DFT results

Compound  System  Theory  Remark  Excess migration barrier over bulk for the easiest direction [eV]  Migration barrier in the easiest direction minus the bulk's, plus the segregation energy [eV]
diffusion of the pair of substitutional S and a vacancy on Cu sites along the coincidence interface of Al-terminated θ-CuAl2(001) with TiN(001)  1:4 coincidence cell, rotation angle 0°, TiN strained by 0.3% and 0.3%  RPBE  the same calculation in r2SCAN missed its lab check; an idealized interface; a path might leave an antisite behind; the defect's lowest form includes an antisite, and might come apart; a lower path may exist  0.33  0.13
interstitial diffusion of F along the (011) twin boundary of MnP-type NiSi  -  RPBE  not checked against measurements; some host atoms leave their sites in the lowest form; a path might leave an antisite behind  0.02  -0.50